Calculated properties

* NbMnN [I41md, no. 109], (001) biaxial strain, ε_∥ = +2%, ε_⊥ = 0: PET-OMat-S (machine-learned potential) strain energy per atom 15.07 meV/atom, ⟨σ_∥⟩ (tension positive) 9.221 GPa
* ZrVSiGe [Pmm2], at 7.5 GPa: DFT (PBE) density of electronic states g(E) within roughly 0.2 eV on either side of the Fermi level 0.524 states/eV per atom
* Ba2BiNbO6 [Pmm2, no. 25]: MACE-MPA-0 (machine-learned potential) E_form -2.5 eV/atom
* ScZnAlO4 [R3m, no. 160], biaxial ε_∥ = -1%, (0001) plane: DFT (r2SCAN) calculated band gap E_g 3.8 eV